{"formula": "H-saturated 4H-SiC(0001) in which each topmost Si carries one H", "case": "recoil ejection of SiH from the surface, kick 25° from the outward normal at a random open azimuth to the group SiH as a whole, which has 3 Si-C bonds to the surface and whose Si lies 1.49 Å below the highest atom, 0.98 nm² cell at 0 K, one trajectory after a recoil of 14.91 eV", "xc": "r2SCAN molecular dynamics", "SiH kinetic energy perpendicular to the surface at 6.51 fs [eV]": 10.13, "SiH kinetic energy perpendicular to the surface at 12.6 fs [eV]": 6.89, "SiH kinetic energy perpendicular to the surface at 21.88 fs [eV]": 3.59, "SiH kinetic energy perpendicular to the surface at 32.69 fs [eV]": 2.23, "SiH kinetic energy perpendicular to the surface at 47.35 fs [eV]": 1.34, "SiH kinetic energy perpendicular to the surface at 64.85 fs [eV]": 1.17}